Calculated properties

(0001)-oriented Cs3C8 surface (P-6m2, no. 187) / r2SCAN+rVV10 / E_vac − E_F: 1.94 eV
(102)-oriented V3W2Re2Os2Al surface (I4/mmm, no. 139) / r2SCAN / E_vac − E_F: 4.64 eV
Mn2Ni3Si (P63/mmc), (10-11) surface / r2SCAN / E_vac − E_F: 4.16 eV
(114)-oriented Ta2WRe4Al surface (I4/mmm, no. 139) / r2SCAN / E_vac − E_F: 4.86 eV
(001)-oriented CsBa3Ge4 surface (Pmmn, no. 59) / r2SCAN / E_vac − E_F: 1.17 eV
(110)-oriented Ta3Au2 surface (I4/mmm, no. 139) / r2SCAN+rVV10 / E_vac − E_F: 4.96 eV
(021)-oriented C49-titanium disilicide surface / PBEsol / E_vac − E_F: 4.80 eV; vs experiment: TiSi2 (Fddd): work function 4 eV
(0001)-oriented Re3Ir4 surface (P63/m, no. 176) / r2SCAN / E_vac − E_F: 5.43 eV
(0001)-oriented YCo surface (R-3m, no. 166) / r2SCAN / E_vac − E_F: 2.95 eV
(105)-oriented LaIr2Ge2 surface (I4/mmm, no. 139) / r2SCAN / E_vac − E_F: 3.64 eV
Ta5WCrC5 (Cmmm), (100) surface / r2SCAN / E_vac − E_F: 4.02 eV
(210)-oriented VTc2Ge surface (Fm-3m, no. 225) / r2SCAN+rVV10 / E_vac − E_F: 4.27 eV
(100)-oriented Fe5Pd3 surface (C2/m, no. 12) / r2SCAN / E_vac − E_F: 4.50 eV
(10-14)-oriented ZrMoC2 surface (P63/mmc, no. 194) / r2SCAN / E_vac − E_F: 3.80 eV
(213)-oriented Rh2ZrSn surface (I4/mmm, no. 139) / r2SCAN / E_vac − E_F: 3.66 eV
(001)-oriented Ta3Co2Hg2 surface (I4/mmm, no. 139) / r2SCAN / E_vac − E_F: 4.06 eV
(021)-oriented Pd2GaSn3 surface (Pcca, no. 54) / r2SCAN / E_vac − E_F: 4.38 eV
Zr5Ag2H8 (I4/mmm), (105) surface / PBEsol / E_vac − E_F: 4.16 eV
(211)-oriented AgPSe surface (Pnma, no. 62) / r2SCAN / E_vac − E_F: 5.28 eV
(10-14)-oriented ScInTe2 surface (R-3m, no. 166) / r2SCAN / E_vac − E_F: 3.58 eV
(001)-oriented In2Zr6P3S6 surface (C2/m, no. 12) / r2SCAN / E_vac − E_F: 3.99 eV
(111)-oriented MgCu3 surface (Pm-3m, no. 221) / r2SCAN / E_vac − E_F: 4.27 eV
(100)-oriented LiRh2O4 surface (Fd-3m, no. 227) / r2SCAN / E_vac − E_F: 4.38 eV
ZrGe (P213), (100) surface / r2SCAN / E_vac − E_F: 4.37 eV
(01-18)-oriented LiScRh4Ga2 surface (R-3m, no. 166) / r2SCAN / E_vac − E_F: 4.19 eV
(10-10)-oriented ThMnAs2 surface (P-3m1, no. 164) / r2SCAN / E_vac − E_F: 4.16 eV
(010)-oriented Sc5Pt2In4 surface (Pbam, no. 55) / r2SCAN / E_vac − E_F: 3.82 eV
(110)-oriented LaTa2O6 surface (C2/m, no. 12) / r2SCAN+rVV10 / E_vac − E_F: 3.17 eV
LiCuAl (P-3m1), (10-10) surface / r2SCAN / E_vac − E_F: 3.18 eV
TiSn2 (P6222), (0001) surface / r2SCAN / E_vac − E_F: 4.07 eV
(010)-oriented InTa2Se4 surface (Pmm2, no. 25) / r2SCAN+rVV10 / E_vac − E_F: 4.10 eV
(100)-oriented Pd5Au4In surface (Cmmm, no. 65) / r2SCAN / E_vac − E_F: 5.05 eV